DFT (PBE) run on ordered W₀.₇₅Mo₀.₂₅Si₂ in C2/m, at a pressure of 2 GPa finished: computed electronic band gap = 0.00 eV